First-principles data

Within PBEsol, ScAgHfS4 [#74] (remark: without LO-TO splitting) is found to have a highest optical phonon frequency at Γ of 368 cm⁻¹.